DFT results

With r²SCAN, we obtain for Co1 N4 Ti6 [Cmcm, #63] a net spin moment of 0.05 μB/atom.

With r²SCAN, we obtain for Cs2 F7 K1 Zn2 [I4/mmm, #139] a shortest Zn–F distance of 1.99 Å, a shortest K–F distance of 2.85 Å and a shortest Cs–F distance of 2.95 Å.

With r²SCAN, we obtain for Co1 Ga1 Sc4 [C2/c, #15] a magnetization of 0.14 T and a spin polarization ratio at the Fermi level of 2 %.

With r²SCAN, we obtain for Ir2 N1 Zr6 [P2_1/c, #14] a ρλ product along the least favorable axis of 38.2 ×10⁻¹⁶ Ω m².

With r²SCAN, we obtain for Ba4 O10 Ru3 [I4/mmm, #139] a magnetization of 0.31 T and a spin polarization ratio at the Fermi level of -81 %.

With r²SCAN+U+rVV10, we obtain for Cl5 Cu1 Mn1 Rb1 [C2/c, #15] a m_e* (DOS) of 2.5 m₀, an effective density of states for electrons at T = 300 K of 9.8e+19 cm^-3, a CB1–CB2 separation within the CBM spin channel of 0.00 eV, an opposite-spin CB edge relative to the overall CB minimum of 3.53 eV, a valence-band hole effective mass of 0.91 m₀ and a m*_DOS,h of 1.5 m₀.

With r²SCAN, we obtain for Y6Rh2Zn [Immm] a NN Rh–Rh separation of 2.65 Å, a shortest Y–Rh distance of 2.71 Å and a shortest Y–Zn distance of 3.06 Å.

Calculations on Ca1 Co1 Ge2 Ir1 [I-4m2, #119] with r²SCAN yield a Co quadrupolar coupling magnitude of 32.1 MHz, a highest zero-field quadrupole resonance frequency of the Co nuclei of 6.87 MHz, an electric field gradient V_zz at Ge of 5.71 ×10²¹ V/m², a Ge-site field-gradient asymmetry parameter of 0.59, a Ge quadrupolar coupling magnitude of 27.0 MHz and a highest zero-field quadrupole resonance frequency of the Ge nuclei of 4.38 MHz.

Calculations on Cu3 Ga4 Ir1 Sr2 [P-4m2, #115] with r²SCAN yield an abs. cross section per particle volume (small sphere in water, 400–700 nm) of 26 μm²/μm³ and an abs. cross section per particle volume (small sphere in water, 700–1350 nm) of 4.0 μm²/μm³.

With r²SCAN+rVV10, we obtain for CsPdH [Cmcm] a volume per atom of 25.5 Å³/atom.

Calculations on Li2CdSn [Fm-3m] with r²SCAN yield an elastic constant C11 of 44.0 GPa, an elastic constant C12 of 38.0 GPa and an elastic constant C44 of 43.5 GPa.

With r²SCAN+U, we obtain for W4O10(PO4) [P212121] an ω_p of 2.02 eV, a root-mean-square Fermi velocity of 5.87 ×10⁵ m/s, a ρ·λ of 84.6 ×10⁻¹⁶ Ω m², a minimum plasma frequency of 0.07 eV, a largest principal value of ω_p of 2.57 eV and a resistivity × MFP along the best axis of 49.1 ×10⁻¹⁶ Ω m².

Calculations on La2 Mo1 O6 [I-42m, #121] with r²SCAN yield a valence-band separation E_v1 − E_v2 of 0.04 eV.

With r²SCAN, we obtain for KTaS5 [P21/c] an E_form of -0.95 eV atom⁻¹.

Calculations on Ge1 Hf1 Se4 [Cmc2_1, #36] with r²SCAN+rVV10 yield a hole effective mass along [001] of 0.28 m₀, a hole mass along the b-axis of 0.64 m₀ and a m_h* along a of 1.1 m₀.

With r²SCAN, we obtain for Bi3Mg2Nb3O14 [R-3m] a number of electrons in occupied 2p states per O atom of 5.0 and an occupied O 2p band center relative to the valence band maximum of -2.54 eV.

With r²SCAN, we obtain for Mn1 Ni1 Si2 Zr1 [I-4m2, #119] a reflectance at 450 nm of 47 %, a reflectance at 550 nm of 49 %, a reflectance at 633 nm of 51 % and a reflectance at 650 nm of 52 %.

With r²SCAN, we obtain for As5 Ba2 Cu6 [I4/mmm, #139] an abs. cross section per particle volume (small sphere in water, 400–700 nm) of 22 μm²/μm³ and an abs. cross section per particle volume (small sphere in water, 700–1350 nm) of 12 μm²/μm³.

Calculations on Ge4 La2 Rh1 Zn3 [P-4m2, #115] with r²SCAN yield an absorptive part of the interband relative permittivity at 0.5 eV of 79, an absorptive part of the interband relative permittivity at 0.75 eV of 51, an absorptive part of the interband relative permittivity at 1 eV of 34, an absorptive part of the interband relative permittivity at 1.25 eV of 30, an absorptive part of the interband relative permittivity at 1.5 eV of 28 and an absorptive part of the interband relative permittivity at 2 eV of 23.

Calculations on B1 S4 Sc1 Sr1 [P2_1/m, #11] with HSE06 yield a calculated smallest valence-to-conduction band separation at the same k-point of 2.48 eV and a calculated E_g^SOC of 2.24 eV.

With r²SCAN+rVV10, we obtain for the 119Sn Mössbauer spectrum of Cl4 F2 K2 Sn1 [C2/m, #12] a Sn isomer shift δ (vs. CaSnO3 or SnO2) of 0.36 mm/s, a ΔE_Q(Sn) of 0.29 mm/s, an electric field gradient V_zz at Sn of -3.53 ×10²¹ V/m² and a Sn-site field-gradient asymmetry parameter of 0.16.

Calculations on Au5 Sc6 Zn1 [Cmmm, #65] with r²SCAN yield a volume per atom of 19.3 Å³/atom.

Calculations on Sc4SnGeN [Cmcm] with r²SCAN yield a shear modulus of elasticity of 54.1 GPa, an E of 137 GPa, a ν of 0.26, a mass per unit volume of 4.72 g/cm^3, a bulk modulus under hydrostatic loading of 95.9 GPa and an elastic anisotropy (universal index) of 0.59.

With r²SCAN, we obtain for Rh1 Ru1 Sc2 [Fm-3m, #225] a reflectance at 450 nm of 37 %, a reflectance at 550 nm of 39 %, a reflectance at 633 nm of 50 % and a reflectance at 650 nm of 53 %.